Computed values

- Co28Al [I-43m], interstitial P: r2SCAN binding energy (BE) of one additional P atom -1.31 eV, lattice volume expansion due to a single phosphorus interstitial 15.0 Å^3, change in total magnetization of the cell upon insertion of one P atom -1.51 μ_B
- Ti4GaN2 [Cmcm], P_i defect: r2SCAN (remark: with one N atom pushed out of its site) binding energy (BE) of one additional P atom -3.42 eV, lattice volume expansion due to a single phosphorus interstitial 19.9 Å^3
- Zr2Ti2GaC3 [P63/mmc], P_i defect: r2SCAN (remark: with the framework broken) binding energy (BE) of one additional P atom 0.69 eV
- V3B2 [P4/mbm], interstitial P: r2SCAN (remark: with one B atom pushed out of its site, with the framework broken) binding energy (BE) of one additional P atom -2.65 eV
- TiV2C2 [Immm], P_i defect: r2SCAN binding energy (BE) of one additional P atom 0.06 eV, lattice volume expansion due to a single phosphorus interstitial 10.5 Å^3, change in total magnetization of the cell upon insertion of one P atom 0.00 μ_B
- wurtzite CdTe, P_i defect: r²SCAN+rVV10 binding energy (BE) of one additional P atom -2.42 eV, lattice volume expansion due to a single phosphorus interstitial 17.4 Å^3, change in total magnetization of the cell upon insertion of one P atom 1 μ_B
- C40 NbSi2 [P6222], interstitial P: r2SCAN (remark: sensitive to the k-mesh) binding energy (BE) of one additional P atom -2.93 eV
- Fe5SiB2 [I4/mcm], interstitial P: r2SCAN (remark: with one B atom pushed out of its site, with the framework broken) binding energy (BE) of one additional P atom -2.40 eV